{"formula": "alpha-quartz SiO2", "sg": "P3_221, No. 154", "case": "Ge_Si–Ga_Si pair, charge 0, spin 1/2, about C1 symmetry, nucleus: O with 1 Si at 1.62 Å and 1 Ge at 1.71 Å, 2.8 Å from the atom with the most spin", "xc": "DFT-HSE06", "remark": "HSE06, which gave the structure, may spread the hole too far", "principal component of A(¹⁷O) with the smallest absolute value [MHz]": 7.19, "intermediate-magnitude principal value of the ¹⁷O hyperfine tensor [MHz]": 7.41, "oxygen-17 hyperfine interaction tensor eigenvalue farthest from zero [MHz]": -12.3, "core-polarisation term of the isotropic ¹⁷O HFCC [MHz]": 5.19}
{"formula": "monoclinic HfO2", "sg": "P21/c", "case": "Mg on Hf's site next to Y on Hf's site, charge 0, spin 1/2, about C1 symmetry, nucleus: O with 3 Hf at 2.05 to 2.14 Å, 3.28 Å from the atom with the most spin", "xc": "DFT-HSE06", "principal component of A(¹⁷O) with the smallest absolute value [MHz]": -2.44, "intermediate-magnitude principal value of the ¹⁷O hyperfine tensor [MHz]": -2.58, "oxygen-17 hyperfine interaction tensor eigenvalue farthest from zero [MHz]": -40.4, "core-polarisation term of the isotropic ¹⁷O HFCC [MHz]": 10.6}
{"formula": "monoclinic ZrO2", "sg": "P2_1/c, No. 14", "case": "Nb_Zr–Hf_Zr pair, charge -1, spin 1, about C1 symmetry, nucleus: O with 3 Zr at 2.13 to 2.24 Å and 1 Nb at 2.21 Å, 2.21 Å from the atom with the most spin", "xc": "DFT-HSE06", "principal component of A(¹⁷O) with the smallest absolute value [MHz]": 1.44, "intermediate-magnitude principal value of the ¹⁷O hyperfine tensor [MHz]": -3.83, "oxygen-17 hyperfine interaction tensor eigenvalue farthest from zero [MHz]": 4.30, "core-polarisation term of the isotropic ¹⁷O HFCC [MHz]": 1.00}
{"formula": "zircon-type HfSiO4", "case": "H_i–La_Hf pair, charge +2, spin 1, about C1 symmetry, nucleus: O with 1 Si at 1.66 Å and 2 Hf at 2.19 to 2.29 Å, 2.25 Å from the atom with the most spin", "xc": "DFT-HSE06", "remark": "the defect's images may have set the spin's place", "principal component of A(¹⁷O) with the smallest absolute value [MHz]": 1.37, "intermediate-magnitude principal value of the ¹⁷O hyperfine tensor [MHz]": 2.08, "oxygen-17 hyperfine interaction tensor eigenvalue farthest from zero [MHz]": -84.4, "core-polarisation term of the isotropic ¹⁷O HFCC [MHz]": 24.2}
{"formula": "alpha-Al2O3", "sg": "R-3c", "case": "interstitial Pt, charge -1, spin 1/2, about C1 symmetry, nucleus: O with 3 Al at 1.81 to 1.99 Å and 1 Pt at 2.15 Å, 2.15 Å from the atom with the most spin", "xc": "DFT-HSE06", "remark": "this charge is never the stable one", "principal component of A(¹⁷O) with the smallest absolute value [MHz]": -89.5, "intermediate-magnitude principal value of the ¹⁷O hyperfine tensor [MHz]": -89.8, "oxygen-17 hyperfine interaction tensor eigenvalue farthest from zero [MHz]": -167, "core-polarisation term of the isotropic ¹⁷O HFCC [MHz]": 20.6}
{"formula": "ordered Hf0.5Zr0.5O2", "sg": "Pc, No. 7", "case": "Sr_Hf–C_O pair, polar orthorhombic phase, Hf and Zr in alternate (001) planes, charge +1, spin 1/2, on the O site with 2 Hf and 2 Zr at a mean 2.19 Å, about C1 symmetry, nucleus: O with 1 Hf at 2.06 Å, 2 Zr at 2.11 to 2.26 Å and 1 Sr at 2.45 Å, 2.78 Å from the atom with the most spin", "xc": "DFT-HSE06", "remark": "this charge is never the stable one", "principal component of A(¹⁷O) with the smallest absolute value [MHz]": -10.6, "intermediate-magnitude principal value of the ¹⁷O hyperfine tensor [MHz]": -10.8, "oxygen-17 hyperfine interaction tensor eigenvalue farthest from zero [MHz]": -26.1, "core-polarisation term of the isotropic ¹⁷O HFCC [MHz]": 3.90}